Formula	Space group	Functional	Remark	Result
Rb$_4$HClBr$_2$	#10	r²SCAN+rVV10	doubtful	harmonic average of the effective mass of holes over crystal directions 4.608 m0
Mg2Hg3Zn3Se8	P3m1	r2SCAN	-	harmonic average of the effective mass of holes over crystal directions 0.236 m0
CdZnSi$_2$Sb$_4$	#82	HSE06	-	harmonic average of the effective mass of holes over crystal directions 0.138 m0
Cs$_2$Te$_5$	#12	r2SCAN	-	harmonic average of the effective mass of holes over crystal directions 0.430 m0; Hill shear modulus 7.35 GPa; E$_{VRH}$ 18.70 GPa; ν$_H$ 0.272; polycrystalline longitudinal sound velocity 2.187 km s⁻¹
Ga₂SeSTe	Cc	r²SCAN+D3(BJ)-ATM	doubtful	harmonic average of the effective mass of holes over crystal directions 0.552 m0
Mg$_2$ScNbO$_6$	#146	PBEsol	-	harmonic average of the effective mass of holes over crystal directions 2.008 m0; Hill shear modulus 83.58 GPa; E$_{VRH}$ 214.2 GPa; elastic constant C$_{11}$ 292.2 GPa; elastic constant C$_{12}$ 125.0 GPa
CsRbTe	#216	MS1	doubtful	harmonic average of the effective mass of holes over crystal directions 2.458 m0
CaCu$_2$SiSe$_4$	#121	PBEsol+U+D4	-	harmonic average of the effective mass of holes over crystal directions 0.693 m0; Hill shear modulus 7.77 GPa; E$_{VRH}$ 22.11 GPa; elastic constant C$_{11}$ 95.66 GPa; elastic constant C$_{12}$ 70.10 GPa